{"compound": "isolated Pt atom on suspended single-layer h-BN containing a hexavacancy (one hexagonal ring removed)", "system": "where it lands, in a periodic sheet of 66 atoms", "method": "HSE06+rVV10 on r2SCAN+rVV10 geometries", "highest filled level relative to the vacuum (on the atom's side) [eV]": -5.81, "lowest empty level relative to the vacuum (on the atom's side) [eV]": -2.78}